DFT results

Compound, Space group, Functional, E_f [eV atom⁻¹]
Zn4O2NF, "P21/m, no. 11", r2SCAN, -1.3